DFT results

tetragonal RbLiMgS2 (space group I-4m2), lattice parameters set to CsLiMgS2 values by CAM-B3LYP -> computed smallest direct gap 7.096 eV